Calculated properties

Within MACE-MPA-0 (machine-learned potential), tetragonal Nb₂Pd in I4/mcm ((001)-plane biaxial strain: -0.8%) is found to have a strain-induced change in total energy of 2.256 meV/atom and an avg. in-plane stress (+ = tension) of -2.582 GPa.